Simulation summary

We ran DFT-LDA on WZrTe4 (R3m) and found that its theoretical energy gap is 0.0 eV. When PtIr2Cu3 (P-6m2) is calculated with LDA (VWN), the theoretical energy gap is 0.0 eV. We ran HSE06 hybrid DFT on HfNb2O7 (Pa-3) and found that its theoretical energy gap is 5.3 eV. When Au6Bi3Te2Se (Cm) is calculated with HSE06 hybrid DFT, the theoretical energy gap is 0.0 eV. When TaVIr2 (I-4m2) (on the lattice of TaCoIr2) is calculated with rMS-RPBEl, the theoretical energy gap is 0.0 eV. We ran HSE06 hybrid DFT on Hf3TiCN3 (Pmm2) (on the lattice of Hf3ZrCN3) and found that its theoretical energy gap is 0.0 eV. We ran r2SCAN meta-GGA on Ge7C (Amm2) (under biaxial strain of +1.6% in the (001) plane) and found that its theoretical energy gap is 0.0 eV. When chalcopyrite AgInS2 (I-42d) (-4.5% biaxial strain in the (001) plane, other dimensions held) is calculated with B3PW91, the theoretical energy gap is 1.9 eV. When unstrained AgInS2 (chalcopyrite, I-42d) is measured, the band gap is 1.9 eV. When MoRu2 (I4/mmm) is calculated with rev-vdW-DF2, the theoretical energy gap is 0.0 eV. When ordered Ga0.75Al0.25N (R-3m) (at the lattice parameters of Sc3AlN4) is calculated with HSE03, the theoretical energy gap is 1.4 eV. Experimentally, Ga0.75Al0.25N (alloy, amorphous) has an optical gap of 4.1 eV (film, from transmission cutoff near 300 nm, UV-visible transmission). When MgNiO2 (P4/mmm) is calculated with r2SCAN+rVV10, the theoretical energy gap is 0.8 eV. We ran optPBE-vdW on TiTaNi2Al4 (Pmm2) (uniaxial strain ∥ [001]: -1%) and found that its theoretical energy gap is 0.0 eV. We ran B1WC on Sr2AgSb (R-3m) and found that its theoretical energy gap is 0.5 eV. We ran r2SCAN meta-GGA on AuGaSTe (I212121) and found that its theoretical energy gap is 0.0 eV. We ran HSE06 hybrid DFT on Hg2MnZnS2Se2 (Cm) (remark: not the ground state) and found that its theoretical energy gap is 1.0 eV. We ran HSE06 hybrid DFT on K2TeBr4 (I4/mmm) and found that its theoretical energy gap is 2.6 eV.